transition-state theory on rev-vdW-DF2//r²SCAN+rVV10 (no better than guessing on published processes) predicts that the initial uptake of Mo(CO)6 after the inhibitor iodoethane (100 Pa; a layer with a one-molecule gap in each cell wherever it stays) on bare W(110) versus amorphous Si3N4 with 4.3 NH2 and 4.3 NH per nm² (precursor at 10 Pa) (remark: this method missed its lab check on sticking probabilities; first steps on ideal surfaces, not a film's selectivity; one patch of a glass that a learned potential made; the slab has a lower form; this approach missed its lab check on selectivity; uptake on W(110) may be too high) has a log10 of the uptake rate on W(110) over that on Si3N4 (150 °C) of 13.2, a log10 of the uptake rate on W(110) over that on Si3N4 (250 °C) of 11.5 and a log10 of the uptake rate on W(110) over that on Si3N4 (350 °C) of 10.3.